silver mercury gold sulfide AgHgAuS2 in P-1
functional: r2SCAN+rVV10
net moment: 0.0 μB/atom

Cd3PI2Br in Pm
functional: HSE06+D3
net moment: 0.0 μB/atom

rubidium platinum hydride RbPtH in P4/mmm
functional: r2SCAN+rVV10
net moment: 0.0 μB/atom

anticotunnite sodium sulphide
functional: r²SCAN
net moment: 0.0 μB/atom

SrMgCd in P-62m
functional: r²SCAN
remark: the magnetic order is undecided
net moment: 0.0 μB/atom

Zr-Co-Cu compound Zr2CoCu in Fm-3m
functional: r²SCAN
net moment: 0.1 μB/atom

osmium phosphide OsP3 in Pnma
functional: r²SCAN
net moment: 0.0 μB/atom

LaTaN2Se in P4mm
functional: r²SCAN
net moment: 0.0 μB/atom

Pd-Ti-In compound Pd2TiIn in Fm-3m
functional: r²SCAN
net moment: 0.0 μB/atom

WZ indium(III) arsenide
functional: r2SCAN+rVV10
net moment: 0.0 μB/atom

yttrium platinum phosphide YPtP in P-6m2
functional: r²SCAN
net moment: 0.0 μB/atom

calcium iron hydride CaFeH3 in Pm-3m
functional: r²SCAN
net moment: 0.2 μB/atom

TiMo2AlC2 MAX phase
functional: GGA-PBEsol
net moment: 0.0 μB/atom

LiAsSe2 in Cc
functional: r²SCAN
net moment: 0.0 μB/atom

sodium tin chloride NaSn2Cl5 in I4/mcm
functional: r2SCAN+rVV10
net moment: 0.0 μB/atom

K2PbI2F2 in I4/mmm
functional: optB86b-vdW
net moment: 0.0 μB/atom

Sr2Au9 in Pmmm
functional: GGA-PBEsol
net moment: 0.0 μB/atom

Sc-Hf-Ru compound ScHfRu2 in Fm-3m
functional: r²SCAN
net moment: 0.0 μB/atom

Li4(BH4)Cl3 in P63cm
functional: r²SCAN
net moment: 0.0 μB/atom

Y-Pd-Be compound YPd2Be3 in P6/mmm
functional: r²SCAN
net moment: 0.1 μB/atom

LiCa2IO6 in R-3
functional: r²SCAN
net moment: 0.0 μB/atom

Sr-Ga compound SrGa in Cmcm
functional: r²SCAN
net moment: 0.0 μB/atom

sodium barium niobium oxide NaBa2Nb3O10 in I-4m2
functional: r²SCAN
net moment: 0.0 μB/atom

BiSeCl in Pnma
functional: r2SCAN+D4
net moment: 0.0 μB/atom

Co-Ni-Be compound CoNiBe3 in P4/mmm
functional: r²SCAN
net moment: 0.0 μB/atom

Ag-Zn compound AgZn5 in Cmmm
functional: r²SCAN
net moment: 0.0 μB/atom

Pt-Zn-Ga compound PtZnGa in F-43m
functional: r²SCAN
net moment: 0.0 μB/atom

CeTh2O4Se2 in I4/mmm
functional: r²SCAN
net moment: 0.0 μB/atom

TiSiTe in P4/nmm
functional: r²SCAN
net moment: 0.0 μB/atom

RbCON in R-3c
functional: r²SCAN
net moment: 0.0 μB/atom

cubic perovskite lithium barium hydride
functional: r²SCAN
net moment: 0.0 μB/atom

CsCl-type LaCd
functional: GGA-PBEsol
net moment: 0.0 μB/atom